PET-OMat-S (machine-learned potential) predicts that Co$_4$Ir$_3$ (R3m) has an incompressibility of 230 GPa.
Experimentally, AlScO3 (GdFeO3-type perovskite, Pnma) has a bulk modulus of 218 GPa (isothermal, from high-pressure compression). hybrid DFT (HSE06) gives AlScO$_3$ (P2$_1$/m) an incompressibility of 161 GPa.
DFT (r2SCAN) gives WTi$_2$P$_2$ (P4/mbm) an incompressibility of 188 GPa.
DFT-PBEsol gives Pb$_3$STe$_2$ (P$\bar{3}$m1) an incompressibility of 49 GPa.
PET-OMAD-S (machine-learned potential) gives NaHSe (Cc) an incompressibility of 13 GPa.
hybrid DFT (HSE06) gives Os$_2$Sc (Fd$\bar{3}$m) an incompressibility of 258 GPa.
DFT (LDA) gives Li$_2$MgSiS$_4$ (I$\bar{4}$2m) an incompressibility of 49 GPa.
vdW-DF3-opt1 predicts that ScBiO4 (Cmmm) has an incompressibility of 158 GPa.
DFT (r2SCAN) gives Cu$_2$Nb$_5$ (I4/mmm) an incompressibility of 172 GPa.
rev-vdW-DF2 gives NaCaTlSi (F-43m) an incompressibility of 36 GPa.
rVV10 predicts that Sn3Cl8 (P21/c) has an incompressibility of 20 GPa.
rVV10 gives Pb$_2$GeBr$_6$ (R$\bar{3}$m) an incompressibility of 19 GPa.
PET-OMat-S (machine-learned potential) predicts that Hf$_3$In$_2$N$_4$ (P$\bar{3}$m1) has an incompressibility of 135 GPa.
PET-OMat-S (machine-learned potential) gives Cu$_2$Ni$_9$Fe (P4/mmm) an incompressibility of 188 GPa.
r2SCAN+D3(BJ) predicts that W2SSeTe2 (P3m1) has an incompressibility of 49 GPa.
DFT-PBEsol predicts that Au$_2$AgK$_2$FrAs$_2$ (C2/m) has an incompressibility of 26 GPa.